DFT results

[r²SCAN] rhombohedral Rb4Ba6Ni5Ir5O30 in R-3m (remark: the magnetic order is undecided): highest magnetic moment on any atom = 1.77 Bohr magnetons, μ0M = 0.25 T, energy of the lowest non-ferromagnetic order relative to the ferromagnetic state = 0.0 meV per magnetic atom
[r²SCAN] tetragonal zirconium manganese silicide (ZrMn4Si2) in P42/mnm, (2 2 1) facet: surface formation energy = 1.87 J m⁻²